First-principles data

At the RPBE on r2SCAN geometries level, bismuth in place of an tungsten atom in amorphous WN (mean over sites) (remark: not checked against measurements; a learned potential made the glass; some hops differ from the host atom's; only 2 sites gave a value; sites were chosen for an easy hop of the host's atom) shows a binding energy to a neighbouring W vacancy (positive if they attract) of 0.87 eV.

At the B2GP-PLYP-D3(BJ)//ωB97X-D3(BJ) level, gaseous MoCp(OH)2 (name: (cyclopentadienyl)dihydroxomolybdenum) (remark: not checked against measurements) shows an anion vertical detachment energy of 1.08 eV.

At the transition-state theory on optB88-vdW//r2SCAN+rVV10 level, the reaction [C6H5O3P]H* + MoCl5 → [C6H5O3P]MoCl4* + HCl at a full inhibitor layer of phenylphosphonic acid (bound by PhPO3H2 + OH* → PC6H6O3* + H2O; 3.4 per nm²), less one molecule per cell, on non-crystalline SiO₂ with 4.1 surface OH groups per square nanometer (1.45 nm² cell, gas at 10 Pa) (remark: not checked against measurements; from a constrained structure, not a true saddle; one patch of a glass that a learned potential made; the products lie above the transition state; the slab has a lower form; with estimated vibrations) shows a Arrhenius activation energy of the reaction from the adsorbed state (400 °C) of 1.43 eV, a log10 of the rate constant of the reaction from the adsorbed state in s⁻¹ (400 °C) of 2.5 and a log10 of the reaction probability per collision (400 °C) of -2.9.

At the DFT (r2SCAN) level, an O atom (bonded to 1 In and 3 Zn; 3.94 Å from the defect) at an O vacancy (charge +2; the missing O was bonded to 1 In, 1 Ga and 2 Zn; nearest metals Zn at 2.3 Å, In at 2.7 Å, Zn at 2.7 Å, Ga at 2.9 Å and Ga at 3.3 Å) in a-InGaZnO (In:Ga:Zn = 3:1:2) (remark: not checked against measurements; a learned potential made the glass; without the cell's charged background, about 0.2 eV higher per unit of positive charge; with the core hole its sign may differ) shows an initial-state O 1s binding-energy shift (relative to its element's mean in the defect-free film) of 0.11 eV and an initial-state O 1s binding-energy shift (relative to the same atom without the defect) of 0.09 eV.

According to r2SCAN with half a core hole, an O atom (neighbours Ga at 1.82 Å (which has 4 O), Zn at 1.93 Å (4 O), In at 2.18 Å (6 O), Zn at 2.37 Å (5 O)) in a-InGaZnO (In:Ga:Zn = 1:2:1) (defect-free, quenched sample 3, 1 eV broadening, energy scale calibrated to ZnO's measured peak) (remark: such values missed their lab check; a learned potential made the glass) has an onset of the O K-edge absorption (where the cross-section reaches 0.25 Mb) of 532.18 eV, a centroid of the O K-edge absorption (over 528 to 548 eV) of 539.04 eV, a peak energy of the O K-edge absorption (1st of 3 peaks) of 535.3 eV, a peak energy of the O K-edge absorption (2nd of 3 peaks) of 539.2 eV and a peak energy of the O K-edge absorption (3rd of 3 peaks) of 545.1 eV.

According to PBEsol ΔSCF on r2SCAN+rVV10 geometries, a Si atom (in C3H9Si; bonded to 3 C, and to O of the surface) of the adsorbed product of the step O-H* + SiMe3(NMe2) → O-SiMe3* + HNMe2 on hydroxylated (0001) surface of hexagonal La₂O₃ with 10.0 OH groups per nm² (coverage 0.83 per nm²) (remark: not checked against measurements; one of several forms of this termination; the surface is metastable, as it has a lower form; the product may have lower forms; a little less sure, as it converged slowly) has a core-level Si 2p3/2 binding-energy shift (relative to Si bonded to N and 3 C in gaseous SiMe3(NMe2)) of -1.43 eV.

At the scalar-relativistic MP2 level, an isolated pair of neutral Fe and Zr atoms (lowest electronic state found, spin-unrestricted) (remark: less sure, as one determinant describes the pair poorly; unlike r2SCAN's) shows a net number of unpaired spins (1.8 Å apart) of 2.

At the HSE06 on r2SCAN geometries level, V_Si at the Si core of the basal-plane 90° Shockley partial in hexagonal SiC [P6₃mc] (4H polytype, Burgers vector 1/3⟨1-100⟩, line along ⟨11-20⟩, glide plane (0001), core structure: glide set, with the double-period reconstruction, one defect per 12.3 Å of line) (remark: the same calculation in r2SCAN missed its lab check in Si; a neighbour fills the vacancy at the core or in the bulk) shows a binding energy to the dislocation (positive if they attract, Fermi level 0.6 eV above the valence band) of 3.18 eV and a binding energy to the dislocation (positive if they attract, Fermi level 2.91 eV above the valence band) of 3.49 eV.